Calculated properties

Formula	Space group	Functional	Smallest principal effective mass of holes [m_0]	Maximum eigenvalue of the hole effective-mass tensor [m_0]	Energy separation to the next band at the valence band maximum [eV]	Smallest splitting between the lowest and next conduction bands near the conduction band minimum [eV]	Minimum VB1–VB2 splitting over states near the VBM [eV]
MgCdSn2O6	R3	a calculation of effective masses (r²SCAN on HSE06's structure, without spin-orbit coupling)	2.78	3.30	0.21	3.67	0.00